DFT results

When W2ReMoS7Se in Pm is calculated with PBE+D3(BJ), the mean distance from Mo to its 6 nearest neighbours is 2.407 Å and the mean distance from Re to its 6 nearest neighbours is 2.437 Å.

We ran PBE+D3(BJ) on NbMo2S6 in Cm and found that its mean distance from Mo to its 6 nearest neighbours is 2.404 Å.

We ran PBEsol on WMoO6 in P2_1, monoclinic and found that its mean distance from Mo to its 6 nearest neighbours is 1.928 Å.